First-principles data

Calculations on Si(100)-(2×1), with one H on each dimer atom, after adsorbing 3.4 HF per nm² (1.18 nm² cell) with r²SCAN+rVV10 (remark: a rebuilt layer, which a real surface needn't reach; from a provisional projection) yield a mean H-Si ICOHP for added hydrogen bonded to 1 Si of -6.03 eV and an ICOBI_avg (H–Si) for added H with 1 H–Si bonds of 0.92.